According to PBEsol ΔSCF on r2SCAN geometries, the N interstitial (N_i) in GaAs (charge -1, atom: As with 1 N at 1.84 Å and 3 Ga at 2.37 to 2.69 Å, 1.8 Å from the defect) (remark: such values missed their lab check; one k-point can split like atoms by about 0.3 eV) has a core-level As 3d binding-energy shift (relative to the perfect crystal) of -0.70 eV.

According to HSE06 ΔSCF on r2SCAN geometries, a substitutional As impurity adjacent to a substitutional In impurity (As_Si–In_Si) in Si (charge 0, atom: As with 3 Si at 2.39 Å and 1 In at 2.62 Å, part of the defect) (remark: such values missed their lab check; one k-point can split like atoms by about 0.3 eV) has a core-level As 3d binding-energy shift (relative to As on Si's site at charge +1) of -0.79 eV.

At the HSE06 ΔSCF on r2SCAN geometries level, a Ga-on-As antisite defect (Ga_As) in CuAu-I ordered InGaAs2 [#115] (In and Ga in alternate (001) planes (the real alloy is mostly random), charge 0, atom: As with 2 Ga at 2.50 to 2.51 Å and 2 In at 2.68 to 2.74 Å, 3.9 Å from the defect) (remark: such values missed their lab check; one k-point can split like atoms by about 0.3 eV) shows a core-level As 3d binding-energy shift (relative to the perfect crystal) of 0.14 eV.

According to PBEsol ΔSCF on r2SCAN geometries, an As-for-Si substitution adjacent to the O self-interstitial (As_Si–O_i) in quartz (SiO2) [#154] (charge -1, atom: As with 5 O at 1.73 to 1.80 Å, part of the defect) (remark: such values missed their lab check) has a core-level As 3d binding-energy shift (relative to As on Si's site at charge +1) of -3.39 eV.